With DFT-r2SCAN, we obtain for AcO [#225] a theoretical band gap E_g of 0.00 eV.

Calculations on HfZr2Si2 [#127] with DFT-r2SCAN yield a ΔH_f of -0.91 eV per atom.

With r²SCAN+D4, we obtain for AlTe3(310) [#72] (remark: perhaps lowered by a distortion) a surface energy of 0.13 J m⁻².

Calculations on the (10-14) facet of K3H(CO3) [#167] with r²SCAN+rVV10 yield an IP of 3.09 eV.